{"compound": "As3 Ge3 Ti10", "space_group": "P6̄2m", "method": "r²SCAN", "London penetration depth without defects in r2SCAN, with any correction for spin-orbit coupling [nm]": 97, "coherence length without defects in r2SCAN, with any correction for spin-orbit coupling [nm]": 1159, "product of λ and the phonons' mean square energy [meV²]": 188, "logarithmic mean energy of the phonons that couple in r2SCAN, with any correction for spin-orbit coupling [meV]": 18.1}
{"compound": "C2 Nb1 V2", "space_group": "R3̄m", "method": "r²SCAN", "London penetration depth without defects in r2SCAN, with any correction for spin-orbit coupling [nm]": 49, "coherence length without defects in r2SCAN, with any correction for spin-orbit coupling [nm]": 915, "product of λ and the phonons' mean square energy in r2SCAN, with any correction for spin-orbit coupling [meV²]": 816, "logarithmic mean energy of the phonons that couple in r2SCAN, with any correction for spin-orbit coupling [meV]": 34.4, "depairing current density without defects [MA/cm²]": 4.6}
{"compound": "Cu3 Si2 Sr1", "space_group": "C2/m", "method": "r²SCAN", "London penetration depth without defects in r2SCAN, with any correction for spin-orbit coupling [nm]": 52, "coherence length without defects in r2SCAN, with any correction for spin-orbit coupling [nm]": 668, "product of λ and the phonons' mean square energy [meV²]": 235.5, "logarithmic mean energy of the phonons that couple in r2SCAN, with any correction for spin-orbit coupling [meV]": 15.9}
{"compound": "Al2 Ni3 Ti1", "space_group": "P3̄m1", "method": "r²SCAN", "London penetration depth without defects in r2SCAN, with any correction for spin-orbit coupling [nm]": 71, "coherence length without defects in r2SCAN, with any correction for spin-orbit coupling [nm]": 631, "product of λ and the phonons' mean square energy in r2SCAN, with any correction for spin-orbit coupling [meV²]": 151, "logarithmic mean energy of the phonons that couple [meV]": 15.4}